At the r2SCAN level, Pd2AuZn3 (P4/mmm) (+1.5% biaxial strain in the (001) plane) shows a mean density of states in a window of roughly ±0.2 eV centred on EF of 0.308 states/eV per atom, an energy relative to the unstrained structure of 1.872 meV per atom and an average of the two in-plane principal stresses (tension taken as positive) of 0.764 GPa.
According to LDA, Zr3SSeTe4 (P3m1) (+2% biaxial strain in the (0001) plane) has a mean density of states in a window of roughly ±0.2 eV centred on EF of 0.266 states/eV per atom, an energy relative to the unstrained structure of 6.637 meV per atom and an average of the two in-plane principal stresses (tension taken as positive) of 1.972 GPa.
At the r2SCAN-L level, V2Al (Cmcm) shows a mean density of states in a window of roughly ±0.2 eV centred on EF of 0.870 states/eV per atom.
According to MS-B86bl, BaSrZnGe (Amm2) (on the lattice of BaSrSnGe) has a mean density of states in a window of roughly ±0.2 eV centred on EF of 0.733 states/eV per atom and a Fermi-surface average of vF of 2.272 10⁵ m/s.
According to LDA, Sc2Co (I4/mcm) has a mean density of states in a window of roughly ±0.2 eV centred on EF of 1.260 states/eV per atom.
At the r2SCAN level, Zr3Pt2PdZn3 (P-62m) shows a mean density of states in a window of roughly ±0.2 eV centred on EF of 0.597 states/eV per atom.
At the revTPSS level, NaCl-type GaTe (-3% uniaxial strain along [111], other dimensions held) shows a mean density of states in a window of roughly ±0.2 eV centred on EF of 0.381 states/eV per atom, a Fermi-surface average of vF of 11.79 10⁵ m/s, an energy relative to the unstrained structure of 5.420 meV per atom and an applied uniaxial stress (σ > 0 for tension) of -2.303 GPa.
According to PBEsol, WC-type NbN (at 2.5 GPa) has a mean density of states in a window of roughly ±0.2 eV centred on EF of 0.124 states/eV per atom, an isotropic shear modulus μ (Hill approximation) of 233.1 GPa, an E_Hill of 572.1 GPa, an elastic constant C11 of 619.8 GPa, an elastic constant C12 of 230.1 GPa and an elastic constant C13 of 156.6 GPa. In experiments on NbN (hexagonal) at ambient pressure, the Young's modulus is 480 GPa. In experiments on NbN (phase not stated) at ambient pressure, the shear modulus is 156 GPa (isotropic average).
At the optB88-vdW level, Ca2ZnSi (Amm2) shows a mean density of states in a window of roughly ±0.2 eV centred on EF of 0.550 states/eV per atom and a Fermi-surface average of vF of 3.214 10⁵ m/s.
At the HSE06 level, HfTi2N2 (Immm) shows a mean density of states in a window of roughly ±0.2 eV centred on EF of 0.272 states/eV per atom, an isotropic shear modulus μ (Hill approximation) of 151.7 GPa, an E_Hill of 369.2 GPa, a Hill-averaged Poisson ratio of 0.217, a polycrystalline longitudinal sound velocity of 7.144 km s⁻¹ and a shear sound speed (polycrystalline) of 4.294 km s⁻¹.
At the HSE06 level, NiPd2In3 (P-3m1) shows a mean density of states in a window of roughly ±0.2 eV centred on EF of 0.260 states/eV per atom, an isotropic shear modulus μ (Hill approximation) of 33.73 GPa, an E_Hill of 93.16 GPa, an elastic constant C11 of 192.2 GPa, an elastic constant C12 of 105.1 GPa and an elastic constant C13 of 89.92 GPa.
According to PBEsol, Mo2PtRh (I4/mmm) has a mean density of states in a window of roughly ±0.2 eV centred on EF of 0.729 states/eV per atom, a Fermi-surface average of vF of 4.971 10⁵ m/s, an isotropic shear modulus μ (Hill approximation) of 168.5 GPa, an E_Hill of 426.4 GPa, an elastic constant C11 of 432.4 GPa and an elastic constant C12 of 273.6 GPa.